{"formula": "amorphous multicomponent oxide with In, Ga and Zn cations in a mole ratio of 1:4:1", "case": "Ga atom (bonded to 4 O; 3.17 Å from the defect) at interstitial H (charge +1; as a hydroxyl; nearest metals Zn at 2.4 Å, Ga at 2.5 Å, Ga at 2.5 Å, In at 2.7 Å and In at 2.8 Å)", "xc": "HSE06 on r2SCAN geometries", "remark": "such values missed their lab check; a learned potential made the glass", "quadrupole coupling C_Q of ⁷¹Ga [MHz]": 11.1}
{"formula": "amorphous oxide of Ga and Zn in the atomic ratio 5:1", "case": "Ga atom (bonded to 5 O; 3.70 Å from the defect) at an O vacancy holding two H (charge 0; as two H on metals; the missing O was bonded to 3 Ga; nearest metals Ga at 1.7 Å, Ga at 1.9 Å, Ga at 2.1 Å, Zn at 2.9 Å and Ga at 3.0 Å)", "xc": "DFT (r2SCAN)", "remark": "such values missed their lab check; a learned potential made the glass", "quadrupole coupling C_Q of ⁷¹Ga [MHz]": -16.1, "field-gradient asymmetry η": 0.65}
{"formula": "amorphous oxide of In and Ga in the atomic ratio 1:5", "case": "Ga atom (with a share of the trapped electrons; neighbours O at 1.84, 1.86 and 1.87 Å; nearest metal In at 2.58 Å; 1.82 Å from the defect) at an O vacancy holding one H (charge -1; as H on metal; the missing O was bonded to 1 In and 2 Ga; nearest metals Ga at 1.8 Å, In at 2.1 Å, Ga at 2.1 Å, Ga at 3.4 Å and Ga at 3.6 Å)", "xc": "HSE06 on r2SCAN geometries", "remark": "such values missed their lab check; a learned potential made the glass; metals trap two of the electrons, and in HSE06 such forms are almost never as stable as charge +1", "quadrupole coupling C_Q of ⁷¹Ga [MHz]": 20.7, "field-gradient asymmetry η": 0.67}
{"formula": "amorphous Ga-Zn oxide (Ga:Zn = 2:1)", "case": "Ga atom (bonded to 4 O; 4.00 Å from the defect) at an O vacancy holding one H (charge +1; as H on metal; the missing O was bonded to 2 Ga and 2 Zn; nearest metals Ga at 2.2 Å, Zn at 2.4 Å, Ga at 2.4 Å, Zn at 2.6 Å and Ga at 3.5 Å)", "xc": "LAK on r2SCAN geometries", "remark": "such values missed their lab check; a learned potential made the glass", "quadrupole coupling C_Q of ⁷¹Ga [MHz]": -15.1}